Computed values

At the r2SCAN level, the Sr$_{2}$Ca$_{6}$Ir(1 1 1) surface in No. 225 (13.0 Å film) (remark: doubtful) shows a density of electronic states g(E) within roughly 0.2 eV on either side of the Fermi level of 0.835 states/eV per atom.
At the PBEsol level, the (100) surface of LaSc2Ga4 in Immm (8.1 Å film) shows a density of electronic states g(E) within roughly 0.2 eV on either side of the Fermi level of 0.987 states/eV per atom.
According to HSE06, the SrZn$_{2}$AlSi(1 0 0) surface in No. 107 (6.4 Å film) (remark: doubtful) has a density of electronic states g(E) within roughly 0.2 eV on either side of the Fermi level of 0.382 states/eV per atom.
At the HSE06 level, the Gd$_{2}$Pd$_{2}$In(1 0 0) surface in No. 127 (3.8 Å film) (remark: doubtful) shows a density of electronic states g(E) within roughly 0.2 eV on either side of the Fermi level of 0.582 states/eV per atom.
According to r2SCAN, the NbW$_{4}$(1 1 0) surface in No. 12 (8.5 Å film) has a density of electronic states g(E) within roughly 0.2 eV on either side of the Fermi level of 0.745 states/eV per atom.
At the PBEsol level, the (100) surface of SrCo2PAs in I4mm (5.7 Å film) shows a density of electronic states g(E) within roughly 0.2 eV on either side of the Fermi level of 0.793 states/eV per atom, a spin polarisation near the Fermi level of -14.69 % and a maximum local spin moment of 0.375 μB.
At the PBEsol level, Mg$_{2}$Au$_{3}$Ag$_{4}$ in No. 12 shows a density of electronic states g(E) within roughly 0.2 eV on either side of the Fermi level of 0.239 states/eV per atom, a polycrystalline shear modulus in the Voigt-Reuss-Hill approximation of 39.51 GPa, a Young's modulus (Voigt–Reuss–Hill average) of 106.4 GPa, a Poisson's ratio (Hill) of 0.347, an isotropic aggregate V$_{P}$ of 3.793 km/s and a transverse acoustic velocity v$_{T}$ in polycrystalline form of 1.838 km/s.
At the PBEsol level, CaAuGa in C2/m shows a density of electronic states g(E) within roughly 0.2 eV on either side of the Fermi level of 0.502 states/eV per atom, a polycrystalline shear modulus in the Voigt-Reuss-Hill approximation of 27.23 GPa, a Young's modulus (Voigt–Reuss–Hill average) of 72.36 GPa, a Poisson's ratio (Hill) of 0.329, an isotropic aggregate V$_{P}$ of 3.626 km/s and a transverse acoustic velocity v$_{T}$ in polycrystalline form of 1.832 km/s.
According to r2SCAN, a (100) film of Fe3Ir (about 8 Å thick ({0001} on the underlying hexagonal axes), with Ru for the outermost Fe) has a density of electronic states g(E) within roughly 0.2 eV on either side of the Fermi level of 1.076 states/eV per atom, a spin polarisation near the Fermi level of 4.33 % and a maximum local spin moment of 2.421 μB.
According to SOGGA, the Y$_{3}$CTe(1 1 0) surface in No. 63 (14.6 Å film) has a density of electronic states g(E) within roughly 0.2 eV on either side of the Fermi level of 0.857 states/eV per atom.
According to PBEsol, the ZrAuZn$_{2}$(1 1 0) surface in No. 216 (11.4 Å film) has a density of electronic states g(E) within roughly 0.2 eV on either side of the Fermi level of 0.388 states/eV per atom.
According to PBEsol, a (100)-cut slab of Zr$_{3}$Ga$_{3}$Al (about 10 Å thick (on the ordered crystal's own axes), with Cd for the outermost Al) has a density of electronic states g(E) within roughly 0.2 eV on either side of the Fermi level of 0.656 states/eV per atom.
According to TM, a (100)-cut slab of IrB (about 8 Å thick) (remark: doubtful) has a density of electronic states g(E) within roughly 0.2 eV on either side of the Fermi level of 0.489 states/eV per atom.
According to HSE03, the (001) surface of Sc8Ta in I4/mmm (6.7 Å film) has a density of electronic states g(E) within roughly 0.2 eV on either side of the Fermi level of 1.480 states/eV per atom.
At the HSE06 level, the TaNb$_{4}$CN$_{4}$(1 1 0) surface in No. 107 (6.6 Å film) shows a density of electronic states g(E) within roughly 0.2 eV on either side of the Fermi level of 0.360 states/eV per atom.
At the LDA level, Y$_{3}$Rh$_{2}$NiIn$_{3}$ in No. 189 shows a density of electronic states g(E) within roughly 0.2 eV on either side of the Fermi level of 0.631 states/eV per atom.
According to r2SCAN, Nb3MoRu in Cmcm has a density of electronic states g(E) within roughly 0.2 eV on either side of the Fermi level of 0.409 states/eV per atom.
According to PBEsol, the CaAuBi$_{2}$(1 0 0) surface in No. 129 (11.7 Å film) has a density of electronic states g(E) within roughly 0.2 eV on either side of the Fermi level of 0.495 states/eV per atom.
At the HSE06 level, the La$_{4}$CuZn(1 1 0) surface in No. 123 (7.9 Å film) shows a density of electronic states g(E) within roughly 0.2 eV on either side of the Fermi level of 0.738 states/eV per atom.
At the r2SCAN level, the Ca$_{2}$HfIr$_{3}$(10-10) surface in No. 194 (4.9 Å film) shows a density of electronic states g(E) within roughly 0.2 eV on either side of the Fermi level of 0.748 states/eV per atom.
At the HSE06 level, IrNi5 in Amm2 shows a density of electronic states g(E) within roughly 0.2 eV on either side of the Fermi level of 0.325 states/eV per atom, a spin polarisation near the Fermi level of -10.74 % and a maximum local spin moment of 1.178 μB.
According to HSE06, MgSc$_{3}$Fe$_{2}$ in No. 123 has a density of electronic states g(E) within roughly 0.2 eV on either side of the Fermi level of 0.554 states/eV per atom.
According to r2SCAN+rVV10, the Co$_{2}$Ge(1 0 0) surface in No. 62 (9.9 Å film) has a density of electronic states g(E) within roughly 0.2 eV on either side of the Fermi level of 0.531 states/eV per atom, a spin polarisation near the Fermi level of -55.85 % and a maximum local spin moment of 1.982 μB.
At the HSE06 level, Pd$_{2}$Si in No. 129 shows a density of electronic states g(E) within roughly 0.2 eV on either side of the Fermi level of 0.102 states/eV per atom.